DFT results

According to PBEsol+DMFT, the (100) surface of TiV2WN2 (Imm2) (3.9 Å film) has a largest local d moment surviving at long times in the paramagnet of 0.193 Bohr magnetons, a maximum instantaneous local moment of a d shell of 1.807 Bohr magnetons and a mass enhancement factor of 1.258.
According to r²SCAN, a (100)-oriented surface of LiNaTe (P4/nmm) (13.4 Å film) has an EA of 2.18 eV.
According to HSE06, aluminum-site zinc in aluminum nitride (AlN) (F-43m) (1 in 27) has a computed largest energy gap near the Fermi level of 3.725 eV, a computed energy separation between the highest filled and lowest empty states of 0.000 eV, a net spin magnetisation per cell of 1 Bohr magnetons and a maximum spin magnetic moment on a single atom of 0.136 Bohr magnetons. Experimentally, undoped AlN (zincblende, F-43m) has a band gap of 5.34 eV.
At the HISS level, Gd2CuO4 (I4/mmm) shows a maximum spin magnetic moment on a single atom of 6.920 Bohr magnetons.
According to HISS, a (001)-oriented surface of F4Tl2Zn (I4/mmm) (6.9 Å film) has an EA of 1.72 eV.
According to r2SCAN-L, aluminum-site gallium in Al2Ir3Ta (P4/mmm) (1 in 8) has a density of states N(E) averaged over approximately E_F ± 0.4 eV of 0.302 states/eV per atom.
According to PBEsol, a (100)-oriented surface of BaO3Sn2 (Imma) (9.2 Å film) has a computed electronic band gap of 0.81 eV.
According to r²SCAN, Ag4Ge2Sc3 (P31m) has an a-axis length of 6.991 angstrom and a unit-cell edge length c of 3.987 angstrom.